Simulation summary

Sr8Al12AsO24I (P-43m) / DFT (r2SCAN) / bulk modulus B0: 81 GPa
chalcopyrite MgGeP2 / hybrid DFT (HSE06) / cell volume per atom: 22.0 Å3/atom
Ca15Mg6Sb4As2S12 (C2/m) / r²SCAN+rVV10 / cell volume per atom: 24.3 Å3/atom
(1 1 2) NiSn3As4 surface (I-42m) / DFT (r2SCAN) / H2 adsorption energy ΔE_ads in the molecular state from r2SCAN: -0.13 eV
NaZn3GaS5 (P2_12_12_1) / r²SCAN+rVV10 / weighted surface energy of the Wulff shape: 0.64 J/m² / fractional area of the dominant set of symmetry-equivalent faces on the Wulff polyhedron: 29 % / flatness of the minimum-surface-energy crystal shape: 1.14 / elongation of the equilibrium crystal shape: 1.01 / sphericity of the equilibrium crystal shape: 0.94 / E_f of a 5 nm nanoparticle: -0.894 eV/atom
NaAlSe2 (I-42d) / DFT (r2SCAN) / ρ_calc: 3.31 g/cm^3 / cohesive energy: 3.67 eV/atom
LiPa2TaO8 (P-42m) / DFT (r2SCAN) / formation enthalpy: -3.42 eV/atom
Gd3BiO6 (R-3) / DFT (r2SCAN) / weighted surface energy of the Wulff shape: 0.50 J/m² / fractional area of the dominant set of symmetry-equivalent faces on the Wulff polyhedron: 60 % / elongation of the equilibrium crystal shape: 1
AgAsO2F2 (Cmmm), (001) surface / DFT (r2SCAN) / surface energy per unit area: 0.46 J/m²
TiVRu2 (Fm-3m) / DFT (r2SCAN) / ρ_calc: 9.00 g/cm^3 / decomposition energy (negative if stable): 38 meV/atom / cohesive energy: 6.03 eV/atom / density of states at the Fermi level: 0.72 per eV per atom
Mg3Pt17Ga4 (I4/mmm) / DFT (r2SCAN) / formation enthalpy: -0.57 eV/atom
Ga2Ge2O7 (P2_1/c) / DFT (r2SCAN) / formation enthalpy: -1.89 eV/atom
(1 1 1) Ba2Si2Te surface (Fd-3m) / DFT (r2SCAN) (remark: perhaps lowered by a distortion) / surface energy per unit area: 0.39 J/m²
Zr2TeO6 (P21/c) / DFT (r2SCAN) / electronic contribution to the dielectric constant from r2SCAN: 4.94
C15 ThIr2 / DFT (r2SCAN) / signed spin polarisation of the current (majority +, minority −): 0.00 % / lowest plasma frequency ωp along any direction: 4.13 eV / maximum plasma frequency over all directions: 4.13 eV / ρλ figure of merit: 10.4 10⁻¹⁶ Ω m² / ρλ along the best axis: 10.4 10⁻¹⁶ Ω m² / resistivity times electron mean free path along the axis where the product is largest: 10.4 10⁻¹⁶ Ω m²
(1 1 0) Li2FeAlO4 surface (C222_1) / DFT (r2SCAN) / surface energy per unit area: 1.22 J/m²
Ge8AsTe (Cmc21) / r²SCAN+D4 / total magnetic moment per atom: 0.00 μB/atom
InMo(PO4)3 (R-3) / DFT (r2SCAN) / total magnetic moment per atom: 0.00 μB/atom
InI (Pnma) / HSE06+D3 / formation enthalpy: -0.48 eV/atom; vs observed: InI (Cmcm): formation enthalpy -116.3 kJ/mol (298 K)
Ba3BiO5 (Cm) / r²SCAN+rVV10 / bulk modulus B0: 69 GPa
ScTi36Si17N18 (P-6m2) / DFT (r2SCAN) / G: 123 GPa / E: 302 GPa
CaI2 (P-3m1) / r²SCAN+rVV10 / total magnetic moment per atom: 0.00 μB/atom
Rh4Ti6N5 (P-3m1), without spin polarization / DFT (r2SCAN) / cell volume per atom: 11.2 Å3/atom
(1 1 0) Li2Mg5Ti3O5N3F2 surface (P4/mmm) / PET-MAD, on structures that it relaxed and DFT didn't (remark: on (110), next to O and Ti) / MLIP activation barrier Ea for H2 dissociation from the gas phase at MLIP-optimized geometries: 0.80 eV / transition-state energy for H2 dissociation (MLIP energies and geometries): 0.80 eV / MLIP energy of adjacent coadsorbed H2 fragments (MLIP-relaxed structures): 0.79 eV